diamond cubic elemental silicon in Fd-3m, Al-Cu pair (Al_Si–Cu_i)
functional: r²SCAN
binding energy (positive if they attract) (Al_Si(-1) + Cu_i(+1) → Al_Si–Cu_i(0)): 0.59 eV

HfZrO4 in Pc, F on O's site next to F on O's site, an ordered alloy
functional: HSE06
binding energy (positive if they attract) (Fermi level at the host's own trapped hole's level): -0.16 eV
binding energy (positive if they attract) (Fermi level at mid-gap): -0.16 eV
binding energy (positive if they attract) (between neutral defects): 0.15 eV

zinc-blende GaAs in F-43m, B on Ga's site next to Si on Ga's site
functional: HSE06
binding energy (positive if they attract) (Fermi level at the valence band's top): -0.05 eV
binding energy (positive if they attract) (Fermi level at mid-gap): -0.05 eV
binding energy (positive if they attract) (Fermi level at the conduction band's bottom): -0.05 eV
binding energy (positive if they attract) (between neutral defects): -0.05 eV

baddeleyite-type hafnium(IV) oxide, C-Ti pair (C_O–Ti_Hf)
functional: HSE06
binding energy (positive if they attract) (Fermi level at mid-gap): 1.64 eV
binding energy (positive if they attract) (between neutral defects): 1.08 eV